DFT results

cubic NdIrSi in No. 198 by r2SCAN -> electric field gradient (EFG) Vzz at iridium nuclei 32.5 ×10²¹ V/m², EFG asymmetry parameter η at the Ir site 0.00, magnitude of e²qQ/h at the Ir site 642 MHz, highest zero-field quadrupole resonance frequency of the Ir nuclei 321 MHz
trigonal SrSnIrO6 in No. 163 by r2SCAN -> modulus of the Ir atomic spin moment with SO coupling 1.05 μB, modulus of the O atomic spin moment with SO coupling 0.16 μB
Ni2In/CdSe(10-10) interface by r2SCAN -> interfacial energy 0.50 J/m²
trigonal CaScRuO6 in No. 163 by r2SCAN -> stiffness constant D in the magnon dispersion E = Dq² 554 meV Å², micromagnetic exchange constant 1.9 pJ/m
scheelite-type yttrium vanadate in No. 88, vanadium-on-Y antisite by r2SCAN with HSE06 band edges -> zero-phonon line (ZPL) for hole capture at q = 0 2.28 eV, Franck–Condon relaxation energy on hole trapping by the 0 charge state 1.08 eV, mean phonon energy ħω for hole capture at q = 0 52 meV, classical activation energy for non-radiative capture of a hole by the defect with charge 0 0.33 eV, vertical emission energy for radiative hole capture by the 0 state 1.20 eV, FWHM at 300 K of the luminescence from hole capture by a centre of charge 0 0.64 eV
tetragonal V4MnIr5 in No. 123 by r2SCAN -> volume 13.8 A^3/atom
hexagonal Ca3MnGa3Ge2 in No. 189 by r2SCAN+SOC -> magnetocrystalline anisotropy K 0.072 MJ/m³, magnetocrystalline anisotropy energy 0.084 meV per magnetic atom
monoclinic Mg3Al14O24 in No. 8, Al self-interstitial (Al_{i}), in the growth environment that most promotes this defect by r2SCAN with HSE06 band edges (remark: further charges may be stable) -> formation energy ΔEf with the Fermi level at the center of the bandgap -2.21 eV